Computed values

r2SCAN+rVV10 run on a 4-atom Fe cluster on Cu(111), lowest flat-lying form finished: shortest Fe-Fe distance within the cluster = 2.34 Å, shortest distance to a surface Cu atom = 2.42 Å, net Bader charge on the cluster = 0.82 e, net Hirshfeld spin moment on the cluster = 13.0 μB, adhesion energy against the free cluster frozen in this shape (positive if bound) = 7.72 eV
DFT-PBEsol run on iron cluster (n = 5) on a bare RuAl(110) substrate, most favorable stacked or standing-up configuration finished: shortest Fe-Fe distance within the cluster = 2.23 Å, shortest distance to a surface Ru atom = 2.41 Å, net Bader charge on the cluster = -0.13 e, net Hirshfeld spin moment on the cluster = 14.3 μB, adhesion energy against the free cluster frozen in this shape (positive if bound) = 10.37 eV